tetragonal Cs2RbF3 in I4/mmm, +1.2% equibiaxial strain in (110) by GGA-PBE => softest optical mode frequency at q = 0 (negative if unstable) 36.78 cm⁻¹, direction-averaged optical dielectric constant 2.205
rhombohedral ordered InTe0.5Se0.5 in R3m by optB86b-vdW => softest optical mode frequency at q = 0 (negative if unstable) 33.42 cm⁻¹
SrPdZnGe2 in I-4m2 by PET-OMat-S (machine-learned potential) => softest optical mode frequency at q = 0 (negative if unstable) 45.39 cm⁻¹
trigonal Sr3SnTi2O9 in P-3m1 by rigid-ion Morse (force field) => softest optical mode frequency at q = 0 (negative if unstable) 115.9 cm⁻¹
CsRbFCl in P4/mmm by PET-MAD-S 1.6 (machine-learned potential) => softest optical mode frequency at q = 0 (negative if unstable) -78.69 cm⁻¹
tetragonal AgCoAl in I4mm, +3% equibiaxial strain in (001) by MACE-MPA-0 (machine-learned potential) => softest optical mode frequency at q = 0 (negative if unstable) 104.3 cm⁻¹
trigonal Cd2ZnF6 in P-3m1 by SevenNet-l3i5 (machine-learned potential) => softest optical mode frequency at q = 0 (negative if unstable) 35.94 cm⁻¹
monoclinic AuCu5Sn4Bi2 in Cm by PET-OMAD-S (machine-learned potential) => softest optical mode frequency at q = 0 (negative if unstable) 35.73 cm⁻¹
orthorhombic ordered W0.5Mo0.5 in Cmme by SevenNet-0 (machine-learned potential) => softest optical mode frequency at q = 0 (negative if unstable) 59.58 cm⁻¹
tetragonal Au2ZnSiS4 in I-42m by PET-MAD-S 1.6 (machine-learned potential) => softest optical mode frequency at q = 0 (negative if unstable) -70.36 cm⁻¹
tetragonal BaTiO3 by GGA-PBE => softest optical mode frequency at q = 0 (negative if unstable) -129.8 cm⁻¹, direction-averaged optical dielectric constant 5.801, zero-frequency electronic refractive index (directional average) 2.409, linear birefringence (e-ray index minus o-ray index) -0.215 [experiment: electronic permittivity 5.76 (approximate, square of visible refractive index 2.4), refractive index 2.4 (average index), size of the birefringence 0.055 (tetragonal, single crystal, at 589 nm, 298 K, optically negative, nc < na)]
tetragonal ordered In0.5Ga0.5Te in I4/mcm, +2.4% equibiaxial strain in (001) by r2SCAN meta-GGA => softest optical mode frequency at q = 0 (negative if unstable) -37.53 cm⁻¹
orthorhombic AgAuO in Cmme by GGA-PBEsol => softest optical mode frequency at q = 0 (negative if unstable) 20.64 cm⁻¹
cubic AgAu2Pt in F-43m, constrained to the AgAu2In lattice by PET-MAD-S 1.6 (machine-learned potential) => softest optical mode frequency at q = 0 (negative if unstable) 54.10 cm⁻¹
orthorhombic GaAlAsSb in Pmm2, constrained to the GaAlPSb lattice by GGA-PBEsol => softest optical mode frequency at q = 0 (negative if unstable) 54.23 cm⁻¹
ReSSe, two-dimensional crystal by DFT-LDA => softest optical mode frequency at q = 0 (negative if unstable) 146.3 cm⁻¹